GaN, P–F complex (P_N–F_N), charge +1, spin 1/2, about C1 symmetry, nucleus: Ga with 3 N at 1.91 to 1.94 Å, 2.96 Å from the atom with the most spin by r2SCAN on HSE06 geometries (remark: this charge is never the stable one; the isotropic part lacks core polarization; in a test radical the isotropic part was over 25% off the all-electron value) → ⁶⁹Ga isotropic hyperfine coupling 378 MHz, b(⁶⁹Ga) (axial hf term, A∥ = a + 2b) 39.6 MHz
beta-Ga2O3 [C2/m], Li on Ga's site next to N on O's site, charge +1, spin 1, on the Ga site with 4 O at a mean 1.84 Å and the O site with 3 Ga at a mean 1.91 Å, about C1 symmetry, nucleus: Ga with 4 O at 1.80 to 1.99 Å, 2.74 Å from the atom with the most spin by HSE (remark: the isotropic part lacks core polarization) → ⁶⁹Ga isotropic hyperfine coupling 61.0 MHz, b(⁶⁹Ga) (axial hf term, A∥ = a + 2b) 6.94 MHz